[PBE] orthorhombic NiPtSi2 [No. 26]: mean density of states in a window of roughly ±0.2 eV centred on E_F = 0.248 states/eV per atom
[WC] rhombohedral N2TiZr [No. 166]: mean density of states in a window of roughly ±0.2 eV centred on E_F = 0.389 states/eV per atom, Fermi-surface average of v_F = 6.910 10⁵ m/s
[TPSS] rhombohedral Cu2IrN6Re [No. 148], at 4 GPa: mean density of states in a window of roughly ±0.2 eV centred on E_F = 0.582 states/eV per atom
[r²SCAN] tetragonal CdPbS2 [No. 123], on the lattice of SnCdS2: mean density of states in a window of roughly ±0.2 eV centred on E_F = 0.101 states/eV per atom
[PBE] tetragonal ruthenium monosilicide [No. 129]: mean density of states in a window of roughly ±0.2 eV centred on E_F = 0.498 states/eV per atom, Fermi-surface average of v_F = 3.805 10⁵ m/s, relative total energy (P213 phase taken as zero) = 158.7 meV/atom
[PBE+rVV10L] tetragonal Cu2Sc [No. 139], +1.6% biaxial strain in the (001) plane: mean density of states in a window of roughly ±0.2 eV centred on E_F = 0.391 states/eV per atom, Fermi-surface average of v_F = 5.041 10⁵ m/s, energy relative to the unstrained structure = 3.242 meV/atom, average in-plane stress (σ_xx + σ_yy)/2 (tensile > 0) = 2.344 GPa
[PBE] Heusler CuRh2Sn [No. 225]: mean density of states in a window of roughly ±0.2 eV centred on E_F = 0.401 states/eV per atom, Fermi-surface average of v_F = 5.081 10⁵ m/s, arithmetic mean of the Voigt and Reuss shear moduli = 64.56 GPa, isotropic Young's modulus in the Voigt–Reuss–Hill (VRH) scheme = 172.9 GPa, elastic modulus C11 = 224.9 GPa, elastic modulus C12 = 156.0 GPa
[r²SCAN] PtOS [P4/nmm]: mean density of states in a window of roughly ±0.2 eV centred on E_F = 0.539 states/eV per atom
[PBEsol] monoclinic Fe3Li3Se4 [No. 8], -4.5% biaxial strain in the (001) plane, other dimensions held: mean density of states in a window of roughly ±0.2 eV centred on E_F = 0.710 states/eV per atom, spin polarization ratio near the Fermi energy = -14.72 %, largest atomic spin magnetic moment = 2.458 μ_B, energy relative to the unstrained structure = 33.20 meV/atom, average in-plane stress (σ_xx + σ_yy)/2 (tensile > 0) = -7.406 GPa
[LDA] dhcp silver, +2.4% biaxial strain in the (0001) plane, other dimensions held: mean density of states in a window of roughly ±0.2 eV centred on E_F = 0.279 states/eV per atom, Fermi-surface average of v_F = 13.38 10⁵ m/s
[TPSS] monoclinic Ag2Al3Co2 [No. 8], +2% uniaxial strain along [001]: mean density of states in a window of roughly ±0.2 eV centred on E_F = 0.474 states/eV per atom
[vdW-DF] IrO2, sheet, +0.5% biaxial strain in its plane: mean density of states in a window of roughly ±0.2 eV centred on E_F = 0.912 states/eV per atom, energy relative to the unstrained structure = 1.008 meV/atom, mean normal membrane stress (tension positive) = 0.939 N/m
[r2SCAN+rVV10] Ti2ZrMoSi4 [Pm]: mean density of states in a window of roughly ±0.2 eV centred on E_F = 0.508 states/eV per atom
[LDA] rhombohedral GeSi7 [No. 146], +3.38% shear strain between [1-100] and [0001]: mean density of states in a window of roughly ±0.2 eV centred on E_F = 0.113 states/eV per atom, energy relative to the unstrained structure = 4.327 meV/atom, shear stress = 2.259 GPa
[PBE] tetragonal Si5Ta3 [No. 123]: mean density of states in a window of roughly ±0.2 eV centred on E_F = 0.775 states/eV per atom
[PBEsol] hexagonal I2P2SbTa [No. 187], at 2 GPa: mean density of states in a window of roughly ±0.2 eV centred on E_F = 0.406 states/eV per atom
[r²SCAN] NiAs-type NiTe [P63/mmc], +0.5% biaxial strain in the (0001) plane: mean density of states in a window of roughly ±0.2 eV centred on E_F = 0.604 states/eV per atom, Fermi-surface average of v_F = 4.855 10⁵ m/s, energy relative to the unstrained structure = 0.541 meV/atom, average in-plane stress (σ_xx + σ_yy)/2 (tensile > 0) = 0.956 GPa
[revPBE] tetragonal Cu2Zn [No. 139], +2% biaxial strain in the (001) plane, other dimensions held: mean density of states in a window of roughly ±0.2 eV centred on E_F = 0.315 states/eV per atom, Fermi-surface average of v_F = 10.89 10⁵ m/s, average in-plane stress (σ_xx + σ_yy)/2 (tensile > 0) = 4.033 GPa
[optB88-vdW] hexagonal tantalum diselenide [No. 194]: mean density of states in a window of roughly ±0.2 eV centred on E_F = 0.871 states/eV per atom
[PBE] monoclinic C2HfN2Zr3 [No. 8], +1.5% biaxial strain in the (100) plane: mean density of states in a window of roughly ±0.2 eV centred on E_F = 0.265 states/eV per atom, energy relative to the unstrained structure = 8.510 meV/atom, average in-plane stress (σ_xx + σ_yy)/2 (tensile > 0) = 7.241 GPa
[PBE] tetragonal CMn2ReSn [No. 123], +1% biaxial strain in the (001) plane, other dimensions held: mean density of states in a window of roughly ±0.2 eV centred on E_F = 0.617 states/eV per atom, spin polarization ratio near the Fermi energy = -20.75 %, largest atomic spin magnetic moment = 1.412 μ_B
[PBE+D3(BJ)] CuO2Sn, freestanding sheet, +1% uniaxial strain along a shortest lattice vector (remark: doubtful): mean density of states in a window of roughly ±0.2 eV centred on E_F = 0.242 states/eV per atom
[PBE] tetragonal Ba2NbO6Ti [No. 123]: mean density of states in a window of roughly ±0.2 eV centred on E_F = 0.218 states/eV per atom
[PBE] orthorhombic MoW [No. 67]: mean density of states in a window of roughly ±0.2 eV centred on E_F = 0.551 states/eV per atom